At the HSE06 level, Bi at the Zn position (BiZn) in sphalerite zinc monoselenide shows a zero phonon line (hole capture at charge 0) of 2.05 eV, a relaxation energy (hole capture at charge 0) of 0.57 eV, a mean phonon energy (hole capture at charge 0) of 15 meV, a lower bound on the Huang Rhys factor (hole capture at charge 0) of 39.3, a classical barrier to nonradiative capture (hole capture at charge 0) of 0.95 eV and an emission peak if radiative (hole capture at charge 0) of 1.48 eV.

At the r²SCAN with HSE06 band edges level, interstitial Pd in HfZrO4 [P-1] (an ordered alloy) (remark: a lower state may be missing; a charge may not be stable) shows a zero phonon line (hole capture at charge +1) of 2.99 eV, a relaxation energy (hole capture at charge +1) of 1.17 eV and an emission width at 300 K (hole capture at charge +1) of 0.68 eV.

According to r²SCAN with HSE06 band edges, Re at the B position (ReB) in Al7BN8 [Cm] (an ordered alloy) has a zero phonon line (electron capture at charge +2) of 2.88 eV, a relaxation energy (electron capture at charge +2) of 0.78 eV, a mean phonon energy (electron capture at charge +2) of 90 meV, a lower bound on the Huang Rhys factor (electron capture at charge +2) of 8.6, a classical barrier to nonradiative capture (electron capture at charge +2) of 1.42 eV and an emission width at 300 K (electron capture at charge +2) of 0.64 eV.

At the r²SCAN+rVV10 with HSE06 band edges level, Cl at the Sb position (ClSb) in ordered AlSb0.75As0.25 [P-43m] (an ordered alloy) shows a zero phonon line (hole capture at charge +1) of 0.90 eV, a relaxation energy (hole capture at charge +1) of 0.57 eV, a mean phonon energy (hole capture at charge +1) of 21 meV, a lower bound on the Huang Rhys factor (hole capture at charge +1) of 26.7 and a classical barrier to nonradiative capture (hole capture at charge +1) of 0.05 eV.